Calculated properties

r2SCAN+rVV10 run on cluster of 5 cobalt atoms on the (101) face of α-cristobalite SiO2 bearing 4.9 silicon-hydrogen bonds per square nanometer, lowest-lying isomer found, unreacted with the support (remark: this method missed its lab check; may include a change of the surface itself; rests on an intact structure that is metastable against reacting with the surface; the heaped form may be barely stable, or a saddle; the reference is hcp Co, though this method puts fcc lower) finished: energy per atom relative to the bulk metal = 2.58 eV
r2SCAN+rVV10 run on supported cluster of 3 zinc atoms on bare β-Si3N4(0001), lowest-lying isomer found, unreacted with the support (remark: this method missed its lab check; the surface is metastable, as it has a lower form) finished: energy per atom relative to the bulk metal = -0.64 eV, E_b = (E_slab + n E_atom − E_cluster/slab)/n = 2.33 eV
r2SCAN+rVV10 run on Ti(0001)-supported Pd5 cluster, lowest-lying isomer found, unreacted with the support (remark: this method missed its lab check; a larger cell may hold a lower, longer shape; the slab's magnetism may be an artefact; this method wrongly makes the bulk metal magnetic) finished: energy per atom relative to the bulk metal = -0.81 eV
r2SCAN+rVV10 run on 3-atom palladium cluster on oxygen-covered Mo(110) (1/2 monolayer, three-fold hollows, 2×1), putative ground state, reactive adsorption included (remark: this method missed its lab check; it reacts with the surface, and a lower structure may well be missing; this method wrongly makes the bulk metal magnetic) finished: energy per atom relative to the bulk metal = 0.21 eV
r2SCAN+rVV10 run on Al(111)-supported Pd6 cluster, lowest-lying isomer found, unreacted with the support (remark: this method missed its lab check; a larger cell may hold a lower, longer shape; rests on an intact structure that is metastable against reacting with the surface; this method wrongly makes the bulk metal magnetic) finished: energy per atom relative to the bulk metal = -0.39 eV